Calculated properties

## Ba2SrRu3O9 in #166, at p = 1.5 GPa
OFR2 results
calculated band gap: 0.00 eV